Simulation summary

crystal; space group; functional; atomic volume [Å3/atom]
monoclinic intermetallic Ta3W; No. 10; DFT-LDA; 16.6
monoclinic intermetallic FePt4; No. 12; r2SCAN meta-GGA; 14.8